DFT results

Al5Co2Ta (I4/mmm) by RPA@r2SCAN -> formation enthalpy -0.41 eV per atom